compound & symmetry & case & theory & result \\
\hline
YF3 & P-3c1 & - & r2SCAN & κ$_{L}$ along a at room temperature (BTE, r2SCAN) 2.03 W/m·K; r2SCAN lattice thermal conductivity κ$_{L}$ in the b direction at room temperature from the phonon Boltzmann equation 2.03 W/m·K; c-axis κ$_{lat}$ at room temperature from first-principles Boltzmann transport (r²SCAN) 2.03 W/m·K; phonon mean free path at 50% cumulative lattice thermal conductivity at room temperature (BTE, r2SCAN) 6.3 nm; κ$_{L}$ (avg., isotopically pure, 300 K, r2SCAN-BTE) 2.03 W/m·K; r2SCAN BTE 4ph share of heat-carrying phonon scattering at room temperature 13.1 % \\
Ti4C3O & R-3m & (01-18) surface & r2SCAN & workfunction 3.43 eV \\